Q: What does r2SCAN+rVV10 give for PbTeSe<sub>3</sub> [P2<sub>1</sub>/c]?
A: The formation energy is -0.22 eV per atom.

Task: estimate the r2SCAN+U result for AgMn6(P3O10)(P2O7)2 [P21/m].
Answer: formation energy -2.38 eV per atom